[MoF₃(OH)₃]²⁻(aq), geometry: octahedral, multiplicity: 3 | ωB97M-V/SMD//B3LYP-D4 with no outer waters (remark: a species may have a lower form) | smallest WBI between Mo and a bonded F atom 0.41 | largest WBI among the Mo–F bonds 0.47 | WBI_min(Mo–OH) 0.54 | largest Mo–O(hydroxo) Wiberg bond index 0.73
neutral complex [MoF₂(OH)(H₂O)₃] in water, spin-3/2 octahedral complex | ωB97M-V/SMD//B3LYP-D4 with no outer waters | smallest WBI between Mo and a bonded F atom 0.50 | largest WBI among the Mo–F bonds 0.51 | molybdenum–hydroxo Wiberg bond order (WBO) 0.62 | lowest Mo–O(H2O) WBI 0.25 | largest Wiberg index between molybdenum and any aqua ligand 0.28